## CuSn2 (space group Fm-3m)
HSE06 results
K0: 69 GPa

## Cs2NaAlF6 (space group Fm-3m, cubic)
PBE0-1/3 results
computed maximum bandgap in the neighbourhood of the Fermi energy: 10.91 eV
computed gap between the highest occupied and lowest unoccupied levels: 10.91 eV

## Ba2Ru3O10 (space group P-1, triclinic), neutral hydrogen at an interstitial site, 30-atom cell
r2SCAN-L results
density of electronic states g(E) within roughly 0.4 eV on either side of the Fermi level: 0.557 states/eV per atom

## Ta2CrCo3 (space group R-3m, rhombohedral), cobalt-site nickel, 1 in 12
PBEsol results
substitution energy E_sub: 0.1 eV

## γ-Ba4Ta2O9 (space group P6_3/m, hexagonal), oxygen-site hydrogen (5-fold site), 1 in 18
PBEsol results
total spin magnetic moment of the cell: 1 μB
largest local magnetic moment (spin contribution): 0.134 μB

## HfZrCN (space group P3m1), (11-20) surface, 8.0 Å film
BEEF-vdW results
vacuum work function: 3.7 eV

## MnPt3Sb8 (space group R-3), (0001) surface, 11.1 Å film
GAM results
remark: not the ground state
vacuum work function: 4.3 eV

## Hf5CoZn4 (110) (space group P4/mmm, tetragonal), 6.8 Å film
HSE06 results
density of electronic states g(E) within roughly 0.2 eV on either side of the Fermi level: 0.553 states/eV per atom

## Rb2AsP2 (space group Fmmm, orthorhombic)
HSE06 results
computed maximum bandgap in the neighbourhood of the Fermi energy: 1.245 eV
computed gap between the highest occupied and lowest unoccupied levels: 1.245 eV

## B20 osmium monosilicide
HSE06 results
computed VBM–CBM gap: 1.2 eV
measured: band gap 0.34 eV (cubic FeSi type, 300 K)

## PdPt2Si2 (space group P4/mbm)
r²SCAN results
volume: 14 Å³ per atom

## Ag3PSe4 (space group Pmn2_1, orthorhombic)
PBEsol results
volume: 23 Å³ per atom

## Th2NAsO (space group P3m1)
MN15 results
computed maximum bandgap in the neighbourhood of the Fermi energy: 2.563 eV
computed gap between the highest occupied and lowest unoccupied levels: 2.563 eV

## NiCu, slab model of the (001) surface, about 8 Å thick ({10-11} on the underlying hexagonal axes), with Co for the outermost Cu
PBEsol results
total magnetic moment per atom: 0.7 μB per atom

## 1T-NbS2 (space group P-3m1), Ta substituting for Nb, 1 in 9
r²SCAN results
remark: doubtful: it includes the strain energy of another functional's geometry
substitution energy E_sub: -0.1 eV

## alpha-PbO2-type germanium oxide
DD-r2SCANH results
computed VBM–CBM gap: 4.9 eV
measured: GeO2 (rutile, P42/mnm): band gap 4.68 eV

## MgAgInSe3 (010) (space group Cm, monoclinic), 8.5 Å film
HSE06 results
conduction band minimum below the vacuum level: 4.0 eV

## ordered Ge0.5SiSn0.5C (space group P6_3mc, hexagonal), neutral tin antisite on the silicon site (3-fold site), 36-atom cell, from the pure elements
PBEsol results
ΔEf: -0.1 eV

## HgPbTe2 (space group P4/mmm, tetragonal)
r²SCAN results
volume: 32 Å³ per atom

## Pd5Ni (10-10) (space group R32, rhombohedral), 6.7 Å film
PBEsol results
vacuum work function: 4.8 eV

## HfVS2Se2, neutral sulfur vacancy (next to 1 Hf and 2 V) in a sheet, 36-atom cell, from the pure elements
PBEsol results
ΔEf: 1.4 eV

## LaScP (100) (space group I4/mmm, tetragonal), 4.2 Å film
PBEsol results
surface energy σ: 1.1 J m-2

## ordered Mg0.2Cd0.8Se0.4Te0.6 (11-20) (space group R3m, rhombohedral), 4.5 Å film
HSE06 results
computed Eg^dir: 2.877 eV

## cubic perovskite strontium nickelate, nickel-site cobalt, 1 in 8
r²SCAN results
remark: doubtful
substitution energy E_sub: -1.1 eV

## AlIn3PAsSb2 (space group Amm2)
OFR2 results
mixing energy relative to Al4PAsSb2 and In4PAsSb2 in the Amm2 structure: 17.11 meV/atom

## zirconium(IV) selenide (space group C2/m, monoclinic)
vdW-DF3-opt2 results
density of electronic states g(E) within roughly 0.4 eV on either side of the Fermi level: 0.262 states/eV per atom

## MnPd14Ga (space group P4/mmm, tetragonal), neutral palladium vacancy (site 4 of 5), 32-atom cell, from the pure elements
HSE06 results
remark: doubtful: it includes the strain energy of another functional's geometry
ΔEf: 1.1 eV

## Sc4Nb6Ge5As (space group P1, triclinic), middle pair
SG4 results
density of electronic states g(E) within roughly 0.4 eV on either side of the Fermi level: 0.545 states/eV per atom

## Ti3In (space group Cmcm)
LAK results
density of electronic states g(E) within roughly 0.4 eV on either side of the Fermi level: 1.053 states/eV per atom

## chalcopyrite AgInS2 (space group I-42d), Ge substituting for In, 1 in 8
HSE06 results
remark: doubtful: it includes the strain energy of another functional's geometry
substitution energy E_sub: 2.0 eV

## In3GaAs2Sb2 (space group Pmm2), Bi substituting for Sb, 1 in 8
optB88-vdW results
remark: doubtful: it includes the strain energy of another functional's geometry
substitution energy E_sub: 0.4 eV

## Zn6S5Se (space group C2), neutral S vacancy (site 3 of 3), 36-atom cell
HSE06 results
computed maximum bandgap in the neighbourhood of the Fermi energy: 2.774 eV
computed gap between the highest occupied and lowest unoccupied levels: 2.774 eV